First-principles data

When the reaction WF6 → WF5* + F* on amorphous Al2O3 with 7.2 OH per nm² (1.11 nm² cell, gas at 10 Pa) is calculated with transition-state theory on optB88-vdW//r2SCAN+rVV10 (remark: r2SCAN+rVV10 missed its lab check on sticking probabilities; a higher saddle may lie on the way; includes a surface proton's move; one patch of a glass that a learned potential made; other bonds change too; the product can fall back, so it assumes a further step that takes 1 s; the saddle may be that of another motion; the slab has a lower form), the log10 of the net turnover frequency in s⁻¹ at 150 °C, neglecting competing reactions is -0.7, the log10 of the net turnover frequency in s⁻¹ at 250 °C, neglecting competing reactions is -0.5, the log10 of the net turnover frequency in s⁻¹ at 350 °C, neglecting competing reactions is -2.2 and the log10 of the net turnover frequency in s⁻¹ at 450 °C, neglecting competing reactions is -3.7.